First-principles data

platinum(IV) sulfide (P-3m1, no. 164), atomically thin sheet, N = 2 layers | hybrid DFT (HSE06) | ionisation energy: 6.08 eV
3C-silicon carbide (110) surface (F-43m, no. 216), H-capped slab of thickness 13.9 Å | DFT (LDA) | ionisation energy: 5.03 eV
IGZO (R3m, no. 160), neutral Ga vacancy, supercell of 28 atoms | DFT-PBEsol | total spin magnetic moment of the cell: 3 μ_B | maximum site-projected spin moment: 0.391 μ_B
CuPt-ordered Ga2AsSb, substitutional Si impurity at the As site, substitution level 1/7 | BLYP | DOS within ~0.4 eV of EF: 0.134 states/eV per atom